Computed values

- CoTa2 [Fm-3m]: PBEsol (remark: without LO-TO splitting) highest-frequency Γ mode without LO–TO splitting 230 cm-1
- SiAs2O7 [P63/m, no. 176]: MACE-MPA-0 (machine-learned potential) (remark: without LO-TO splitting) highest-frequency Γ mode without LO–TO splitting 987 cm-1
- Ba3ZrNbSnO9 [Amm2, no. 38]: MACE-MPA-0 (machine-learned potential) (remark: without LO-TO splitting) highest-frequency Γ mode without LO–TO splitting 610 cm-1
- WS3 [P4/nmm, no. 129]: PET-MAD-S 1.6 (machine-learned potential) (remark: without LO-TO splitting) highest-frequency Γ mode without LO–TO splitting 539 cm-1